Simulation summary

formula, symmetry, case, theory, remark, result, experimental value
CaCoSi, P4/nmm, "Rh substituting for Co, 1 in 8", DFT-PBEsol, -, mean density of states in a window of roughly ±0.4 eV centred on EF 0.629 states/eV per atom, -
GaBi3O6, P2_1/c, "(001) slab, 8.1 Å thick layer", DFT (r2SCAN), -, ionization potential 5.47 eV, -
Ba3SiO5, I4/mcm, "Ge-on-O substitution (next to 6 Ba), 1/20 substitution", DFT (r2SCAN), -, cell parameter a 7.496 angstrom; lattice parameter c 11.46 angstrom; average nearest-neighbor distance at the 6-coordinate dopant site 3.047 angstrom; volumetric strain based on volume per atom 7.225 %, -
Cs6Cd6SCl11Br6, C2/m, -, M05-2X, -, calculated largest eigenvalue gap in the neighborhood of the Fermi level 4.769 eV; calculated HOMO-LUMO gap 4.769 eV; largest single-site spin moment (m_max) 0.541 Bohr magnetons, -
Al5PdCo4, P4/mmm, "(110) slab, 7.9 Å thick layer", HISS, -, mean density of states in a window of roughly ±0.2 eV centred on EF 0.304 states/eV per atom, -
SrTeO4, I41/a, "neutral O interstitial, 24-atom cell", TM, -, calculated largest eigenvalue gap in the neighborhood of the Fermi level 1.327 eV; calculated HOMO-LUMO gap 1.327 eV, -
In4CuPt2, R-3m, "Pd-on-Pt substitution, 1/8 substitution", hybrid DFT (HSE06), -, substitution energy E_sub 0.25 eV, -
Mg3S2Se, Immm, "(100) slab, 3.7 Å thick layer", GW (G₀W₀@PBEsol), -, calculated Eg 4.06 eV, -
Sc6Te3SeS2, C2/m, -, hybrid DFT (HSE06), doubtful: it includes the strain energy of another functional's geometry, E_form -1.63 eV per atom, -
TiAuAl, I4mm, "(110) surface, 6.2 Å film", hybrid DFT (HSE06), doubtful: it includes the strain energy of another functional's geometry, surface energy per unit area 1.58 J/m2, -
Au3Pd2Ca2, C2/m, -, DFT (r2SCAN), -, mean density of states in a window of roughly ±0.2 eV centred on EF 0.319 states/eV per atom, -
WC-type ZrSe, P-6m2, "(11-20) surface, 5.3 Å film", DFT-PBEsol, -, surface energy per unit area 1.49 J/m2, -
Al3CaGe, P1, "Y-on-Ca substitution, 1/5 substitution", GAM, doubtful: it includes the strain energy of another functional's geometry, substitution energy E_sub -1.21 eV, -
Chevrel-phase Mo3Se4, -, "Te-on-Se substitution (3-fold site), 12.5% Te doping", DFT (r2SCAN), -, cell parameter a 9.847 angstrom; lattice parameter c 11.25 angstrom; average nearest-neighbor distance at the 3-coordinate dopant site 2.739 angstrom; volumetric strain based on volume per atom 1.804 %, -
Cu3Ni, P-6m2, "(11-20) slab, 7.5 Å thick layer", DFT (LDA), -, E_vac − EF 4.43 eV, -
Pd5Se4, P2_1/c, "P-on-Se substitution (site 1 of 2), 1/16 substitution", hybrid DFT (HSE06), -, mean density of states in a window of roughly ±0.4 eV centred on EF 0.346 states/eV per atom, -
Ti4CrGa3, I4/mmm, "(100) surface, 6.4 Å film", DFT (r2SCAN), -, surface energy per unit area 1.93 J/m2, -
Ga4Pd3Y, P4/mmm, "Zn-on-Ga substitution, 1/16 substitution", DFT-PBEsol, -, substitution energy E_sub 0.37 eV, -
W2Mo3N5, P-6m2, "P substituting for N (site 1 of 3), 6.67% P", HSE12, -, mean density of states in a window of roughly ±0.4 eV centred on EF 0.293 states/eV per atom, -
ZnCuHf, P-6m2, -, DFT (r2SCAN), -, cell parameter a 4.253 angstrom; lattice parameter c 3.008 angstrom; ρ 10.83 g/cc; mean nearest-neighbor separation 2.597 angstrom; separation of the closest pair of atoms 2.455 angstrom, -
Au5Co, P4/mmm, -, DFT-PBEsol, -, bulk modulus B 179 GPa, -
Pd3RhCa4, P4/mmm, "neutral Rh on the Ca site, 32-atom supercell", DFT (r2SCAN), -, mean density of states in a window of roughly ±0.4 eV centred on EF 0.497 states/eV per atom, -
Sn2Si5C2Ge5, P1, "neutral Ge on the Sn site (next to 4 Ge), 28-atom supercell", DFT-PBEsol, -, mean density of states in a window of roughly ±0.4 eV centred on EF 0.128 states/eV per atom, -
Y3LaCa4Te8, R-3m, "S-on-Te substitution (next to 3 Ca, 1 La and 2 Y), 1/16 substitution", DFT (LDA), doubtful: it includes the strain energy of another functional's geometry, substitution energy E_sub -1.08 eV, -
Ga8Te3Se5, -, "As-on-Se substitution (site 1 of 5) in a sheet, 6.67% As doping", hybrid DFT (HSE06), doubtful, CBM depth below vacuum 5.21 eV, -
Pb3S2Se, Immm, "(001) slab, 12.7 Å thick layer", DFT (r2SCAN), -, ionization potential 4.61 eV, -
rocksalt MgSe, Fm-3m, -, MS1, -, threshold energy for strong absorption (10 per micrometer) 4.192 eV; optical reflectivity at a wavelength of 589 nm 19.31 %; real refractive index (589 nm) 2.568; extinction coefficient at 589 nm 0.000; real refractive index (193 nm) 2.075; extinction coefficient at 193 nm 2.318, "refractive index 2.48 (halite type, at 589 nm)"
Zn3HgBe2S6, C2, "(100) slab, 16.7 Å thick layer", sX-LDA, -, ionization potential 6.67 eV, -
Pt6Rh2Ru, C2/m, "(010) slab, 7.7 Å thick layer", hybrid DFT (HSE06), doubtful: it includes the strain energy of another functional's geometry, surface energy per unit area 2.32 J/m2, -
CuC4N2H4Cl2, C2/m, "nanosheet, layer count 2", r2SCAN+D3(BJ)-ATM, -, calculated Eg 1.19 eV, -
CdGa6N2P5, C2, far pair, DFT (r2SCAN), doubtful: the reference from which the result counts may be unsound, defect pairing energy (negative when pairing is favourable) -0.183 eV, -
B20 PtAl, P213, "Zn substituting for Pt, 1 in 16", PET-OMat-S (machine-learned potential), -, substitution energy E_sub 1.79 eV, -